DFT results

| crystal | symmetry | theory | lowest zone-center optical phonon frequency (negative if imaginary) [1/cm] | one-third of the trace of the high-frequency dielectric tensor | mean long-wavelength refractive index | linear birefringence (e-ray index minus o-ray index) |
|---|---|---|---|---|---|---|
| ZnIn2SiO6 | R3 | GGA-PBEsol | 106.8 | 4.551 | 2.133 | -0.071 |